Simulation summary

1. gaseous BO2, name: boron dioxide: binary-encounter-Bethe (BEB) theory on Hartree-Fock orbitals with an ωB97M-V threshold (remark: not checked against measurements) 200 eV total electron ionisation (EI) cross-section 3.28 Å², 500 eV total electron ionisation (EI) cross-section 2.10 Å², 1000 eV total electron ionisation (EI) cross-section 1.32 Å²
2. gaseous SnF3Br, name: bromotrifluorotin: binary-encounter-Bethe (BEB) theory on Hartree-Fock orbitals with an ωB97M-V threshold (remark: not checked against measurements) 200 eV total electron ionisation (EI) cross-section 7.47 Å², 500 eV total electron ionisation (EI) cross-section 4.68 Å², 1000 eV total electron ionisation (EI) cross-section 2.92 Å²